DFT results

HSE predicts that the (Mn$_\text{Ga}$–B$_\text{Ga}$) defect complex in hexagonal GaN (charge -1, spin 5/2, about C1 symmetry, nucleus: Mn with 4 N at 2.07 to 2.12 Å, part of the defect and with the most spin) (remark: not checked against measurements) has a quadrupole coupling eQVzz/h of ⁵⁵Mn of 12.5 MHz and a field-gradient asymmetry η of 0.23.